Compound; Space group; Case; Theory; Remark; Calculated band gap [eV]
ScHfZn2; Fm-3m; (110) surface, 4.6 Å film; r²SCAN; -; 0.00
LiBaInCl₆; P312; (112̄0) surface, 6.6 Å slab; r2SCAN+SOC; -; 3.83
TiWCu; P4/nmm; -; LDA; -; 0.00
ZrCuGa; F4̄3m; (110) surface, 8.4 Å slab; LDA; -; 0.00
EuCuGa₃; I4mm; (100) surface, 6.3 Å slab; HISS; not the ground state; 0.00
CaPb₂Te₃; Immm; (010) surface, 6.4 Å slab; HSE; -; 1.92
Ag₉Cu; P2/m; -; GGA-PBEsol; -; 0.00
Ba2Al; C2/m; (010) surface, 9.1 Å film; vdW-DF2; -; 0.00